Compound, Theory, Distance from the central Mg to the ligand Cl atom [Å], Distance from the central Mg to the ligand N atom [Å], Partial charge on the central Mg from IAO population analysis [e], net atomic charge of the central magnesium atom by Bader partitioning [e]
gaseous MgCl(NHMe), PBE0-D3(BJ), 2.183, 1.878, 1.61, 1.69